DFT results

Compound  Symmetry  Case  Functional  Specific surface energy [J/m²]
rhombohedral Ni3PtSc4 (11-20)  R-3m, No. 166  4.5 Å thick layer  r²SCAN  1.34